DFT results

Al (Im-3m), 5 GPa by TM → computed band gap 0.00 eV [measured: Al (Fm-3m) at ambient pressure: band gap = 0 eV (a metal, no gap)]